* BaSrHf2O6 (Pmn21): r²SCAN magnetic moment 0.00 μB per atom
* CsK<sub>4</sub>Ba (P-3m1, no. 164): r²SCAN volume 80.8 Å³ per atom